| Crystal | System | Method | Remark | Result |
|---|---|---|---|---|
| clean Cu(111) | ordered monolayer of the thiol C6HF5S (R-SH → RS* + ½ H2, R = pentafluorophenyl), 3.64 molecules per square nanometre, with 2 in the computational cell | BEEF-vdW on rev-vdW-DF2 geometries | this kind of calculation missed its lab check; without the metal adatoms that real thiolates bind; such changes were mostly too negative | ΔΦ 0.43 eV |
| V_O with added F near the a-Al2O3/a-InGaZn4O7 interface | 1.9 Å deep in a-Al2O3, measured from interface 1 | HSE | one site in one model; a lower structure may be missing; not checked against measurements | ΔE of the passivation reaction with F2 molecules as reference, E_F = midgap of a-InGaZn4O7 (ΔE < 0 exothermic) -2.96 eV; ΔE of the reaction defect + HF → passivated defect + 1/2 H2 at E_F = midgap of amorphous InGaZn4O7 (ΔE < 0 exothermic) -0.06 eV |
| amorphous SiO2 with 4.1 OH per nm² | reaction O-H* + EtI → O-C2H5* + HI (EtI = iodoethane), 1.45 nm² cell | r2SCAN+rVV10 | one patch of a glass that a learned potential made; the slab has a lower form | Bader charge on the reacting O atom in the transition state -1.42 e; Bader charge on the reacting H atom in the transition state 0.60 e; Bader charge on the reacting C atom in the transition state 0.06 e; Bader charge on the reacting I atom in the transition state -0.56 e |
| amorphous mixed oxide of indium, gallium and zinc in the atomic proportions 3:1:1 | O atom (bonded to 2 In and 1 Zn at 1.92 to 2.17 Å), undefected host, quenched structure no. 1 | LAK on r2SCAN geometries | such values missed their lab check; a learned potential made the glass; the sign means little, as η is near 1 | ¹⁷O quadrupolar coupling constant C_Q -2.45 MHz |
| the aqueous equilibrium [Ru(H2O)6]³⁺ + NH3 ⇌ [Ru(NH3)(H2O)5]³⁺ + H2O | - | r2SCAN-D4/SMD//B3LYP-D4 with 12 explicit outer waters | the same calculation in ωB97M-V/SMD missed its lab check; the method's mean absolute error on like measurements is 1.9 log units | base-10 logarithm of the binding constant K at 25 °C 10.0 |
| a-GaZnO (Ga:Zn = 1:2) | O atom (bonded to 2 Ga and 1 Zn at 1.82 to 1.94 Å), undefected host, quenched structure no. 2 | HSE06 on r2SCAN geometries | such values missed their lab check; a learned potential made the glass | ¹⁷O quadrupolar coupling constant C_Q 4.73 MHz |
| monoclinic-phase HfO2(001) capacitor with TaC(001) electrodes | mean line of the regular O atoms 3 to 5.5 Å from the metal in the monoclinic HfO2(001) in a stack | LAK ΔSCF on r2SCAN geometries | one small model of the interface; the oxide's binding energies are probably too high | Fermi-level-referenced O 1s binding energy (calibrated with one measured line) 531.61 eV |
| amorphous In-Ga-Zn oxide (In:Ga:Zn = 1:3:6) | Ga atom (bonded to 4 O; 2.26 Å from the defect) at an O vacancy (charge +2; the missing O was bonded to 1 In, 1 Ga and 1 Zn; nearest metals Ga at 2.3 Å, Zn at 2.4 Å, In at 2.5 Å, Ga at 2.7 Å and Zn at 3.2 Å) | HSE06 on r2SCAN geometries | such values missed their lab check; a learned potential made the glass | C_Q(⁷¹Ga) 15.1 MHz |